Compound  Symmetry  Functional  Reflectance (λ = 450 nm) [%]  Reflectance (λ = 550 nm) [%]  Reflectance (λ = 633 nm) [%]  Reflectance (λ = 650 nm) [%]
molybdenum osmium boride Mo₂OsB₂  Pnnm, No. 58  r2SCAN  55  59  62  62
titanium rhodium arsenide TiRh₅As  P4/mmm, No. 123  r2SCAN  65  58  53  53
Sr5Ni2Zn5  C2/m  r2SCAN  57  57  59  59
Sc-Rh-In compound Sc₂Rh₂In₃  C2/m, No. 12  r2SCAN  48  47  46  47
Mg-Ni-Rh-Ga compound MgNiRhGa  F4̄3m, No. 216  r2SCAN  48  53  53  53
Ca2Cu3Ga2  C2/m  r2SCAN  50  58  61  62
scandium titanium gold nitride Sc₂TiAuN  P4/mmm, No. 123  r2SCAN  48  52  48  47
zirconium titanium arsenide Zr₃Ti₄As₄  Immm, No. 71  r2SCAN  46  49  51  52
strontium calcium zinc silicide SrCaZnSi₃  Fmmm, No. 69  r2SCAN  45  30  28  28
gadolinium iridium boride GdIr₂B₂  Fddd, No. 70  r2SCAN  41  38  38  38
titanium ruthenium arsenide Ti₅Ru₆As  Immm, No. 71  r2SCAN  60  57  57  58
Sb₄SeTe₂  R3̄m, No. 166  r2SCAN+rVV10  68  67  64  64